With LAK on r²SCAN geometries, we obtain for a Ga atom (bonded to 4 O at 1.84 to 1.85 Å) in non-crystalline In–Ga–Zn oxide with [In]:[Ga]:[Zn] = 2:2:1 (quenched sample no. 4, free of defects) (remark: such values missed their lab check; a learned potential made the glass) a quadrupole coupling C_Q of ⁷¹Ga of -12.8 MHz.

With PBE0-D3(BJ)/SMD//B3LYP-D4 with no outer waters and a literature proton hydration energy, we obtain for the aqueous half-reaction [Co(NH3)3(H2O)3]³⁺ + e⁻ ⇌ [Co(NH3)3(H2O)3]²⁺ (remark: the same calculation in ωB97M-V/SMD missed its lab check; the method's mean absolute error on like measurements is 0.38 V; a species may have a lower form) a standard reduction potential vs SHE of 1.56 V.

With RPBE//rev-vdW-DF2, we obtain for the reaction Al(CH3)2Br* → Al(CH3)Br* + CH3* on Mo(321) (remark: the saddle is mainly another motion than the bond's breaking; further bonds break past the saddle; the top lies below the separated reactants or products) an activation barrier from the adsorbed reactant of -0.03 eV and an energy of the transition state relative to the gas-phase reactant of -1.57 eV.

With detailed balance with unit sticking on rev-vdW-DF2, we obtain for Co(EtCp)2 adsorbed on Si-terminated CoSi2(111) (remark: this method missed its lab check on binding energies) a log10 of the desorption rate constant in s⁻¹ (200 °C) of 1.0, a log10 of the desorption rate constant in s⁻¹ (300 °C) of 4.1 and a log10 of the desorption rate constant in s⁻¹ (400 °C) of 6.3.

Calculations on an ordered monolayer of the alkene C4H8 (Ge-H* + R-CH=CH2 → Ge-CH2CH2R*, R = ethyl) on (100)-oriented germanium (2x1 reconstruction, each dimer atom passivated by one hydrogen atom) (3.13 molecules/nm², 1 per cell) with optB88-vdW on rev-vdW-DF2 geometries (remark: not checked against measurements) yield a reaction energy per molecule (from the uncoated surface and the gas, negative if favourable) of -1.55 eV.

With LAK ΔSCF on r²SCAN geometries, we obtain for a Zn atom (neighbours O at 1.93, 1.96 and 2.00 Å; H at 1.62 Å; nearest metal Ga at 2.95 Å; 1.62 Å from the defect) at an O vacancy holding one H (charge +1; as H on metal; the missing O was bonded to 1 Ga and 2 Zn; nearest metals Ga at 1.6 Å, Zn at 2.0 Å, Zn at 2.1 Å, Zn at 3.4 Å and Ga at 3.6 Å) in amorphous InGaZnO4 of low density (5.24 g/cm³) (remark: not checked against measurements; a learned potential made the glass; without the cell's charged background, about 0.2 eV higher per unit of positive charge) a core-level Zn 2p binding-energy shift (relative to its element's mean in the defect-free film) of 0.16 eV.

With r²SCAN+rVV10, we obtain for O-deficient, Er-doped monoclinic HfO$_{2}$ (P21/c), 6.25% of cation sites holding Er and 1.56% of O sites empty for charge neutrality (σ = 0, single SQS configuration, Hf$_{30}$Er$_{2}$O$_{63}$) (remark: not checked against measurements) a Hill bulk modulus of 198 GPa and a Hill shear modulus of 98 GPa.

With DFT (r2SCAN), we obtain for an In atom (bonded to 5 O; 3.56 Å from the defect) at an O vacancy holding two H (charge 0; as two H on metals; the missing O was bonded to 4 Ga; nearest metals Ga at 1.6 Å, Ga at 2.1 Å, Ga at 2.3 Å, Ga at 2.3 Å and Ga at 3.2 Å) in non-crystalline In-Ga oxide of metal composition In:Ga = 1:2 (remark: such values missed their lab check, which had only other elements; a learned potential made the glass) a quadrupole coupling C_Q of ¹¹⁵In of -265 MHz and a field-gradient asymmetry η of 0.52.